Computed values

Within r2SCAN, the (11-20) surface of KCaCO3F [P-6m2] (7.7 Å film) is found to have a CBM depth below vacuum of 1.49 eV.

The (100) surface plane of SiGe [I-4m2, #119] (d_slab = 7.8 Å, hydrogen termination) was studied in PBE0@PBE, where its CBM depth below vacuum equals 2.81 eV.

A sheet of Bi3SbTe6 [Pm] (2 layers) was studied in revPBE+D3, where its CBM depth below vacuum equals 4.00 eV.

Within PBEsol, the (001) surface of HfZrO4 [P21/c] (10.8 Å film) is found to have a CBM depth below vacuum of 3.15 eV.

A nanosheet of BN (+1.6% in-plane biaxial strain) was studied in PBE, where its CBM depth below vacuum equals 1.30 eV.

The (100) surface of LiGaO2 [Pna21] (8.1 Å film) was studied in LDA, where its CBM depth below vacuum equals 4.06 eV.

Within PBE+D3(BJ), a nanosheet of HfTiS4 [P2/m, #10] (2 ML) is found to have a CBM depth below vacuum of 5.70 eV.

Within PBE+D3, the (100) surface of In4AlP5 [Imm2] (4.1 Å film) is found to have a CBM depth below vacuum of 3.50 eV.

The (110) surface plane of HgTe [F-43m, #216] (9.2 Å thick film) was studied in PBEsol, where its CBM depth below vacuum equals 4.28 eV. As measured, HgTe (F-43m) has an electron affinity of 5.5 eV.

The (11-20) surface of AlBN2 [R3m] (4.3 Å film) was studied in PBEsol+D3(BJ), where its CBM depth below vacuum equals 3.78 eV.

Within rev-vdW-DF2, a nanosheet of PtS2 [P-3m1, #164] (1-layer-thick film) is found to have a CBM depth below vacuum of 4.62 eV.

Within SCAN, the (11-20) surface of Pb4CdSTe4 [R3m] (4.4 Å film) is found to have a CBM depth below vacuum of 3.66 eV.

Within PBEsol, the (11-20) surface plane of Zn4S3Se [P3m1, #156] (3.8 Å thick film) is found to have a CBM depth below vacuum of 3.17 eV.

Within r²SCAN+D3(BJ)-ATM, the (100) surface plane of Li2MgZrO4 [I-4m2, #119] (4.2 Å thick film) is found to have a CBM depth below vacuum of 1.15 eV.

The (0001) surface plane of β-Si3N4 (5.9 Å thick film) was studied in PBE, where its CBM depth below vacuum equals 3.91 eV. As measured, Si3N4 (amorphous) has an electron affinity of 2 eV.

Within LDA, the (11-20) surface plane of Hg2PBr [R3m, #160] (6.5 Å thick film) is found to have a CBM depth below vacuum of 4.18 eV.

The (100) surface of LaCuOSe [P4/nmm] (8.1 Å film) was studied in PBEsol, where its CBM depth below vacuum equals 2.25 eV.

Within PBEsol, the (110) surface plane of Cs2NiO2 [I4/mmm, #139] (9.2 Å thick film) is found to have a CBM depth below vacuum of 2.77 eV.

Within PBE, the (001) surface plane of orthorhombic LaScO3 (5.6 Å thick film) is found to have a CBM depth below vacuum of 1.85 eV.

The (11-20) surface plane of GaBP2 [R3m, #160] (3.5 Å thick film) was studied in r2SCAN, where its CBM depth below vacuum equals 4.05 eV.

A (100) film of MgZnF4 (about 13 Å thick ({110} on the underlying tetragonal axes), with Cl for the outermost F) was studied in PBE, where its CBM depth below vacuum equals 5.44 eV.

The (001) surface plane of galena (PbS) [Fm-3m, #225] (14.8 Å thick film) was studied in PW91, where its CBM depth below vacuum equals 3.48 eV. Experimentally, PbS (Fm-3m) has an electron affinity of 4.6 eV (300 K).

Within PBEsol+D3, the (11-20) surface plane of HgZnTe2 [R3m, #160] (11.1 Å thick film) is found to have a CBM depth below vacuum of 4.18 eV.

Within WC, the (010) surface of HfTiSe4 [Pc] (19.4 Å film) is found to have a CBM depth below vacuum of 5.44 eV.

Within PBE, the (11-20) surface of Al2PAs [P3m1] (7.9 Å film) is found to have a CBM depth below vacuum of 3.84 eV.

A nanosheet of PbSnBr4 [C2/m, #12] (1-layer-thick film) was studied in PBE0@PBE, where its CBM depth below vacuum equals 3.61 eV.

Within PBEsol, a nanosheet of Mo2TeSSe2 is found to have a CBM depth below vacuum of 3.74 eV.

The (11-20) surface plane of MgCdS2 [R3m, #160] (8.1 Å thick film) was studied in LDA, where its CBM depth below vacuum equals 4.15 eV.

Within LDA, the (10-10) surface plane of 4H-SiC (d_slab = 5.3 Å, hydrogen termination) is found to have a CBM depth below vacuum of 2.14 eV.

Within PBEsol, a selenium substitutional on chlorine in a sheet of CdCl2 (1-in-24 replacement) (remark: doubtful) is found to have a CBM depth below vacuum of 6.82 eV.

Within PBE+D3(BJ), a nanosheet of Ga2TeSe [R3m, #160] (2 ML) (remark: doubtful) is found to have a CBM depth below vacuum of 3.87 eV.

The (010) surface plane of GeSi2N4 [P21/m, #11] (7.5 Å thick film) was studied in PBE, where its CBM depth below vacuum equals 4.85 eV.